Sr2LaRh4Sb3 (space group C222), Co substituting for Rh (site 1 of 3), 1 in 12 / DFT (PBEsol) / unit-cell parameter a 6.417 Å / b-axis length 6.427 Å / c lattice constant 10.93 Å / ⟨d⟩ from the doped site to its 4 NNs 2.555 Å / relative change in mean atomic volume -0.458 %
SrMo6PS7 (space group P1), dopants close together / DFT-LDA (remark: doubtful: the cells may differ in a second way, such as a distortion that only some of them made, so their differences needn't come from the stated change) / average DOS within approximately ±0.4 eV of the Fermi level 0.421 states/eV per atom
Mn6Co5Pt (space group Immm), (001) slab, 12.1 Å slab / HISS (remark: doubtful: the cells may be in different spin or electronic states, so their differences needn't come from the stated change) / average DOS within approximately ±0.2 eV of the Fermi level 0.348 states/eV per atom / spin polarization near the Fermi level -31.86 %
ScZr5Ru4 (space group P4/mmm), sodium on the zirconium site (NaZr) (site 3 of 3), 1 in every 20 substituted / DFT (PBEsol) / ΔE_sub 2.9 eV
Rh4CuNi3Al4 (space group Amm2) / vdW-DF (remark: doubtful: it includes the strain energy of another functional's geometry) / formation enthalpy -0.3 eV per atom
PbSnTe2 (space group Amm2), Al substituting for Sn, 1 in 6 / optB88-vdW / ΔE_sub 0.3 eV
KNa2CrO4 (space group I-42m) / DFT (PBEsol) / net magnetization 0.1 μ_B/atom
MgPb4Se5 (space group C2/m), (010) slab, 8.4 Å slab / optPBE-vdW / VBM depth below vacuum 5.0 eV